wurtzite GaN (P63mc), interstitial Pt, charge 0
functional: r2SCAN meta-GGA
remark: such values missed their lab check, which had only other elements
Ga 2p EB(defective) − EB(pristine) in the initial-state picture for an atom 2.2 Å from the defect centre: 0.91 eV
initial-state Ga 2p core-level binding-energy shift relative to the perfect crystal, averaged over 2 atoms 2.5 Å from the defect center: -0.03 eV
initial-state Ga 2p core-level binding-energy shift relative to the perfect crystal, averaged over 2 atoms 2.6 Å from the defect center: -0.14 eV
Ga 2p EB(defective) − EB(pristine) in the initial-state picture for an atom 3.1 Å from the defect centre: -0.07 eV
Ga 2p EB(defective) − EB(pristine) in the initial-state picture for an atom 3.7 Å from the defect centre: 0.21 eV
Ga 2p EB(defective) − EB(pristine) in the initial-state picture for an atom 4.6 Å from the defect centre: 0.21 eV

cubic gallium arsenide, phosphorus-on-gallium substitution, in the q = +2 charge state
functional: r2SCAN meta-GGA
remark: such values missed their lab check, which had only other elements; one k-point can split like atoms by about 0.3 eV
initial-state Ga 2p core-level binding-energy shift relative to the perfect crystal, averaged over 12 atoms 4.0 Å from the defect center: 0.56 eV

monoclinic gallium(III) oxide, aluminum–vacancy defect pair (Al_{Ga}–V_{Ga}), net charge -3, at the Ga lattice position having 4 O atoms 1.84 to 1.87 Å away
functional: r2SCAN meta-GGA
remark: such values missed their lab check, which had only other elements
initial-state Ga 2p core-level binding-energy shift relative to the perfect crystal, averaged over 4 atoms 2.8 Å from the defect center: -1.18 eV
initial-state Ga 2p core-level binding-energy shift relative to the perfect crystal, averaged over 3 atoms 3.4 Å from the defect center: -1.02 eV

IGZO (InGaZnO4) (P2/m), aluminum-on-zinc substitution, host with row-type Ga–Zn order, defect in charge state q = +1
functional: r2SCAN meta-GGA
remark: such values missed their lab check, which had only other elements
initial-state Ga 2p core-level binding energy shift relative to the pristine crystal, averaged over 4 atoms at 3.3 Å from the defect center (lower value of 2 inequivalent site types at that distance): 0.41 eV
initial-state Ga 2p core-level binding energy shift relative to the pristine crystal, averaged over 2 atoms at 3.3 Å from the defect center (higher value of 2 inequivalent site types at that distance): 0.53 eV
initial-state Zn 2p core-level binding energy shift relative to the pristine crystal, averaged over 2 atoms at 3.3 Å from the defect center (lower value of 2 inequivalent site types at that distance): 0.35 eV
Zn 2p BE shift vs. defect-free bulk in the initial-state approximation (single atom 3.3 Å from the defect centre, higher-valued of 2 environments at this distance): 0.47 eV
In 3d EB(defective) − EB(pristine) in the initial-state picture for an atom 3.5 Å from the defect centre: 0.30 eV